Calculated properties

Calculations on an ordered alloy with scandium at a site fraction x = 1/8 on the aluminum sublattice of AlN [P63mc] (wurtzite, charge-neutral Al7ScN8 supercell, space group P3m1, uniaxial tension along [0001], other stress components relaxed) with r²SCAN yield a transverse strain (perpendicular to the load and to [2-1-10], at 1% tensile strain) of -0.2 %, a transverse strain (perpendicular to the load and to [2-1-10], at 2.5% tensile strain) of -0.5 %, a transverse strain (perpendicular to the load and to [2-1-10], at 5% tensile strain) of -1.0 %, a transverse strain (perpendicular to the load and to [2-1-10], at 7.5% tensile strain) of -1.4 %, a transverse strain (perpendicular to the load and to [2-1-10], at 10% tensile strain) of -1.6 % and a transverse strain (perpendicular to the load and to [2-1-10], at 12.5% tensile strain) of -1.8 %.

Calculations on the aqueous oxidation of the Ge-H bond of GeF3-H by H2O2 (3 further explicit waters, etchant at 1 mol/L, multistep oxidation) with B3LYP-D4/C-PCM (remark: this method missed its lab check; ωB97M-V's barriers for Ge and SiGe are far above those from measured etch rates) yield a Gibbs energy rise at 25 °C (between the two points that set ωB97M-V's barrier) of 97.1 kJ/mol.

Calculations on an N atom (in F4H2MoN; bonded to 2 H and Mo) of the adsorbed product of the step N-MoF5* + NH3 → N-MoF4(NH2)* + HF (earlier: MoF6 binds at N-H and loses F as HF) on β-Si3N4(0001) with 6.0 NH2 and 6.0 NH per nm² (coverage 0.67 per nm²) with r²SCAN on r²SCAN+rVV10 geometries (remark: the product may have lower forms; less sure, as electrons probably drifted into a level that the hole pulls down) yield a Bader charge of N (with the core hole, counting its charge) of -1.24 e and an adsorbate's gain of Bader electrons with the core hole (which overstates the charge transfer) of 0.29.

With r²SCAN on HSE06 geometries, we obtain for Na on In's site in bixbyite In2O3 [Ia-3] (charge -1, spin 1/2, on the In site with 6 O at a mean 2.18 Å, about C1 symmetry, nucleus: In with 6 O at 2.12 to 2.22 Å, 2.16 Å from the atom with the most spin) (remark: this charge is never the stable one; the isotropic part lacks core polarization) an isotropic ¹¹⁵In hyperfine coupling a of -109 MHz and an axial ¹¹⁵In hyperfine coupling b (A∥ = a + 2b) of -2.30 MHz.

Calculations on a Zn atom (bonded to 3 O and 1 H; to 4 O without the defect; 1.86 Å from the defect) at an O vacancy holding two H (charge 0; as two H on metals; the missing O was bonded to 1 In and 3 Zn; nearest metals Zn at 1.9 Å, In at 2.0 Å, Zn at 2.1 Å, Zn at 2.9 Å and Zn at 3.1 Å) in low-density a-InGaZnO4 model with ρ = 4.75 g·cm⁻³ with r²SCAN (remark: not checked against measurements; a learned potential made the glass; with the core hole its sign may differ) yield an initial-state Zn 1s binding-energy shift (relative to its element's mean in the defect-free film) of 0.16 eV and an initial-state Zn 1s binding-energy shift (relative to the same atom without the defect) of 0.56 eV.

With HSE06 (relaxed in HSE06), we obtain for F on O's site in amorphous Ga2O3 (at an O site originally bonded to Ga at 1.85 Å, Ga at 1.85 Å, Ga at 1.96 Å) (remark: a learned potential made the glass; not checked against measurements; one site in one model) a reaction energy of filling the O vacancy (negative if favourable) (from ½F2, charge 0 when empty and +1 when filled, Fermi level at the conduction band minimum) of -3.96 eV and a reaction energy of filling the O vacancy (negative if favourable) (from ½F2, charge +2 when empty and +1 when filled, Fermi level at the conduction band minimum) of -5.35 eV.

With scalar-relativistic r²SCAN, we obtain for a single gas-phase pair of neutral Sn and I atoms (lowest of the calculated electronic states) a highest occupied orbital energy (1.4 Å apart) of -2.84 eV, a highest occupied orbital energy (1.5 Å apart) of -2.94 eV, a highest occupied orbital energy (1.6 Å apart) of -3.02 eV, a highest occupied orbital energy (1.8 Å apart) of -3.20 eV, a highest occupied orbital energy (2 Å apart) of -3.41 eV and a highest occupied orbital energy (2.2 Å apart) of -3.66 eV.

With HSE06, we obtain for oxygen-site tellurium (TeO) in monoclinic HfO2 [P21/c] (3-fold Hf-coordinated O site, mean distance 2.08 Å, total magnetic moment 1 μB for q = +3 and 0 μB for q = +2, metastable configuration for q = +3) (remark: it has rearranged away from the named sites; one charge is never the lowest (negative U); such values missed their lab check) a relaxation energy (charge +3, from the geometry of charge +2) of 0.95 eV, a Huang Rhys factor (charge +3, from the geometry of charge +2) of 24, an effective phonon energy (charge +3, along the +3/+2 configuration coordinate) of 32 meV, a relaxation energy (charge +2, from the geometry of charge +3) of 1.02 eV, a Huang Rhys factor (charge +2, from the geometry of charge +3) of 27 and an effective phonon energy (charge +2, along the +3/+2 configuration coordinate) of 32 meV.

Calculations on gaseous RuO3F (name: fluorotrioxoruthenium) with binary-encounter-Bethe (BEB) theory on Hartree-Fock orbitals with an ωB97M-V threshold (remark: not checked against measurements; its ionization threshold is unsure; Hartree-Fock's electronic state may differ from DFT's) yield a peak total electron-impact ionization cross section of 7.95 Å² and an electron energy at the peak of the ionization cross section of 112 eV.

With scalar-relativistic r²SCAN, we obtain for a single gas-phase pair of neutral Sr and W atoms (lowest-lying state found, measured from the free-atom dissociation limit) (remark: not checked against measurements; lacks spin-orbit coupling, which matters here) an interaction energy (1.8 Å apart) of 6.411 eV, an interaction energy (2 Å apart) of 2.770 eV, an interaction energy (2.2 Å apart) of 0.988 eV, an interaction energy (2.4 Å apart) of 0.182 eV, an interaction energy (2.6 Å apart) of -0.452 eV and an interaction energy (2.8 Å apart) of -0.868 eV.

Calculations on the reaction Ru(acac)2(CO)2* → Ru(acac)(CO)2* + acac* on Ru(0001) precovered with 1.3 acac per nm² (1.59 nm² cell, acac: acetylacetonate) with optB88-vdW//rev-vdW-DF2 (remark: the same calculation in rev-vdW-DF2 missed its lab check on clean surfaces' barriers; the barrier may be too high, as the path starts above the reactants' lowest state; any barrier to entering the layer is left out; the saddle is mainly another motion than the bond's breaking) yield an energy of the transition state relative to the gas-phase reactant of -1.86 eV.

Calculations on hydrogen at an interstitial site (H(i)) in 4H-SiC (4H polytype, charge state +1) with r²SCAN (remark: such values missed their lab check; the frozen core may make Si's shifts 10 to 20% too large) yield an initial-state Si 2p binding-energy shift from the perfect crystal (one atom 1.9 Å from the defect's centre, the lower in value of 2 sorts there) of 0.87 eV, an initial-state Si 2p binding-energy shift from the perfect crystal (one atom 1.9 Å from the defect's centre, the higher in value of 2 sorts there) of 0.93 eV, an initial-state Si 2p binding-energy shift from the perfect crystal (one atom 2.2 Å from the defect's centre) of 0.56 eV, an initial-state Si 2p binding-energy shift from the perfect crystal (one atom 2.5 Å from the defect's centre) of 0.45 eV, an initial-state Si 2p binding-energy shift from the perfect crystal (mean over 2 atoms 2.8 Å from the defect's centre) of 0.39 eV and an initial-state Si 2p binding-energy shift from the perfect crystal (one atom 3.0 Å from the defect's centre) of 1.01 eV.

Calculations on a Zn atom (bonded to 4 O at 1.92 to 2.06 Å) in gallium zinc oxide (amorphous, 1 Ga per 2 Zn) (defect-free quenched configuration #2) with HSE06 on r²SCAN geometries (remark: such values missed their lab check; a learned potential made the glass; the sign means little, as η is near 1) yield a quadrupole coupling C_Q of ⁶⁷Zn of 22.5 MHz.

Calculations on bcc W(110) with a single Si adatom per supercell (surface area per cell: 114 Å²) with r²SCAN yield a mean W-Si bond length between added atoms and the substrate of 2.61 Å.

With r²SCAN+rVV10//rev-vdW-DF2, we obtain for the reaction SiBr2* → SiBr* + Br* on Si-terminated C54-TiSi2(111) (remark: the same calculation in rev-vdW-DF2 missed its lab check) an activation barrier from the adsorbed reactant of 0.54 eV and an energy of the transition state relative to the gas-phase reactant of -1.74 eV.

With ωB97M-V//PBE0-D3(BJ), we obtain for the gas-phase reaction AlH2(dmap) → AlH2(CH3N(CH2)CH3) + CH3CHO (dmap: 1-dimethylamino-2-propoxide) (remark: this method missed its lab check on main-group barriers; the saddle lies below the separated products) an activation enthalpy at 298 K (one step) of 247.2 kJ/mol.

Calculations on the gas-phase ligand exchange SiBr4 + BH3 → SiHBr3 + BH2Br with ωB97M-V//ωB97X-D3(BJ) (remark: not checked against measurements) yield a reaction enthalpy at 298 K of -8.0 kJ/mol, a Gibbs energy of reaction at 100 °C and 1 bar of -19.8 kJ/mol, a Gibbs energy of reaction at 200 °C and 1 bar of -23.2 kJ/mol, a Gibbs energy of reaction at 300 °C and 1 bar of -26.6 kJ/mol and a Gibbs energy of reaction at 400 °C and 1 bar of -30.0 kJ/mol.

Calculations on direct dissociation of CN* to adsorbed C and adsorbed N over Ir(111) with harmonic transition-state theory on r²SCAN+rVV10//rev-vdW-DF2 (remark: the same calculation in rev-vdW-DF2 missed its lab check on barriers) yield a log10 of the forward rate constant in s⁻¹ (200 °C) of -3.8, a log10 of the forward rate constant in s⁻¹ (300 °C) of -1.0, a log10 of the forward rate constant in s⁻¹ (400 °C) of 1.0 and a log10 of the backward rate constant in s⁻¹ (300 °C, per site at unit coverages) of -5.3.

Calculations on O on C's site next to Sn on C's site in C [Fd-3m] (charge -2, atom: O with 1 C at 1.27 Å and 1 Sn at 1.82 Å, part of the defect) with PBEsol ΔSCF on r²SCAN geometries (remark: such values missed their lab check) yield a core-level O 1s binding-energy shift (relative to interstitial O at charge 0) of -4.34 eV.

With r²SCAN+rVV10, we obtain for H2O adsorbed on a full inhibitor layer of acetylacetone (enol) (bound by Hacac + OH* → C5H7O2* + H2O; 4.1 per nm²) on OH-terminated a-MoO3 (4.1 OH/nm²) as a model for molybdenum native oxide (1.46 nm² supercell) (remark: includes a rearrangement of the surface; one patch of a glass that a learned potential made; the inhibitor has turned some surface atoms into loose molecules, and may etch) a shortest distance from the molecule's O to the surface's Mo of 2.26 Å, a shortest distance from the molecule's H to the surface's O of 1.67 Å, an elongation of the molecule's most stretched O-H bond on adsorption of 4 % and a net Bader charge of the adsorbed molecule of 0.04 e.

With r²SCAN, we obtain for B-substituted 3C-SiC (F-43m, 0.926% of the Si sublattice, dopant concentration 4.5×10²⁰ cm⁻³) (neutral dopants on a regular lattice, r2SCAN cell of the dopant-free crystal, SOC off) (remark: not checked against measurements) a Fermi level below the valence band edge of 0.060 eV and a Fermi level below the conduction band edge of 1.749 eV.

Calculations on the surface step RuCl2(CO)3* + H* ⟶ RuCl(CO)3* + HCl* on RuSi(110) with the CsCl structure and mixed Ru/Si termination with harmonic transition-state theory on optB88-vdW//rev-vdW-DF2 (remark: the same calculation in rev-vdW-DF2 missed its lab check on barriers) yield a log10 of the forward rate constant in s⁻¹ (200 °C, per site at unit coverages) of 3.5, a log10 of the forward rate constant in s⁻¹ (300 °C, per site at unit coverages) of 5.2, a log10 of the forward rate constant in s⁻¹ (400 °C, per site at unit coverages) of 6.4 and a log10 of the backward rate constant in s⁻¹ (300 °C, per site at unit coverages) of 9.6.

With PBE0-D3(BJ)//ωB97X-D3(BJ), we obtain for the gas-phase ligand exchange via proton transfer NbCl5 + HN(CH3)2 → Nb(N(CH3)2)Cl4 + HCl (remark: the same calculation in ωB97M-V missed its lab check on activation energies) an activation enthalpy at 298 K (from separated reactants, singlet path) of 28.5 kJ/mol.

Calculations on C2 adsorbed on Si-terminated PtSi(011) (axes b < a < c) with r²SCAN+rVV10//rev-vdW-DF2 (remark: the same calculation in rev-vdW-DF2 missed its lab check) yield a formation energy (against CH4(g) and H2(g)) of 5.33 eV.

Calculations on the reaction O-H* + HfCpCl3 → O-Hf(C5H5)Cl2* + HCl (HfCpCl3 = trichloro(cyclopentadienyl)hafnium) on a-Al2O3 with a surface OH coverage of 7.2 per nm² (cell footprint 1.11 nm², gas pressure set to 10 Pa) with transition-state theory on optB88-vdW//r²SCAN+rVV10 (remark: r2SCAN+rVV10 missed its lab check on sticking probabilities; a higher saddle may lie on the way; a lower path may exist; includes a surface proton's move; one patch of a glass that a learned potential made; other bonds change too; the slab has a lower form; with estimated vibrations) yield a Arrhenius activation energy of the reaction from the adsorbed state (250 °C) of 0.72 eV and a log10 of the rate constant of the reaction from the adsorbed state in s⁻¹ (250 °C) of 6.5.

Calculations on silicon-site antimony (SbSi) in zinc-blende Ge0.5Si0.5 [F-43m] (Δμ_i = 0 for all elements, relative to the elemental phases) with HSE06 (remark: not checked against measurements) yield a formation energy with Fermi level in mid gap of 0.68 eV, a most stable charge with Fermi level in mid gap of 1 e and a formation energy with Fermi level at valence band top (charge +1) of 0.13 eV.

With RPBE//r²SCAN+rVV10, we obtain for the etch step (*O)Si(CH3)3 + HCl(g) + H2O(g) → (*O)SiCl(CH3)2 + CH4(g) + H2O(g) (HCl replacing CH3, with H2O as the proton's relay) on α-cristobalite SiO2(101) with 2.4 OSiMe3 and 2.4 OH per nm² (1.63 nm² cell) (remark: not checked against measurements) a co-adsorption energy of both molecules before reaction (negative if bound) of -0.52 eV, a reaction energy (from the separated reactants to the separated products) of -1.21 eV, a reaction energy (from the separated reactants to the adsorbed products, before desorption) of -0.86 eV and a desorption energy of both gaseous products of -0.34 eV.

Calculations on a surface Si atom (bonded to 3 Si, and to Zn of the adsorbate; 0.2 Å below the adsorbate-free surface's top heavy atom) beside reacted ZnMe2 (split into CH3Zn (on Si) and CH3 (on Si)) on clean Si(100)-p(2×2) surface with asymmetric dimers (areal coverage of 0.85 per square nanometer) with r²SCAN on r²SCAN+rVV10 geometries (remark: other products may be lower) yield a Bader charge of Si (ground state) of -0.03 e and a Bader charge of Si (with the core hole, counting its charge) of -1.29 e.

With r²SCAN-D4//PBE0-D3(BJ), we obtain for the gas-phase reaction TaCl5 + SiH4 → TaHCl4 + SiH3Cl (remark: not checked against measurements) a reaction enthalpy at 298 K of 41.4 kJ/mol.

Calculations on a freestanding 0.73-nm-thick (110)-oriented thin film of Co [Fm-3m] (6-layer slab) with GGA-PBEsol yield a relaxed interlayer spacing (layers 1 and 2 from the top) of 1.054 Å, a relaxed interlayer spacing (layers 2 and 3 from the top) of 1.278 Å and a relaxed interlayer spacing (layers 3 and 4 from the top) of 1.213 Å.

Calculations on the band of the bend of CH bonded to two C (the 5th highest in wavenumber of 8 such; 2 modes per cell) at the reacting site after the step aniline → NHPh* + H* (aniline dissociates at a bond to H) on pristine Cu(111) slab (cell area 0.9 nm²) with rev-vdW-DF2 (remark: such values missed their lab check in r2SCAN+rVV10; the product may have lower forms) yield a harmonic wavenumber (intensity-weighted mean) of 937 cm-1.

With ωB97M(2)//PBE0-D3(BJ), we obtain for the gas-phase reaction Zr(CH3O)(MeCp)2(CH3) → Zr(CH3O)(MeCp)(CH3) + MeCp (remark: not checked against measurements) a reaction enthalpy at 298 K of 399.3 kJ/mol.